Compound & Space group & Theory & Result \\
\hline
Y5Mg4Al & P4/mmm & r2SCAN & V$_{zz}$ at the Al nucleus -1.07 ×10²¹ V/m²; EFG asymmetry parameter η at the Al site 0.00; size of the Al NMR quadrupolar coupling C$_Q$ 3.80 MHz; Al NQR frequency ν$_{NQR}$ (highest line) 1.14 MHz \\
YMgInSn & #47 & r2SCAN & V$_{zz}$ at the In nucleus -14.2 ×10²¹ V/m²; EFG asymmetry parameter η at the In site 0.63; size of the In NMR quadrupolar coupling C$_Q$ 266 MHz; In NQR frequency ν$_{NQR}$ (highest line) 42.8 MHz; V$_{zz}$ at the Sn nucleus 18.2 ×10²¹ V/m²; EFG asymmetry parameter η at the Sn site 0.60 \\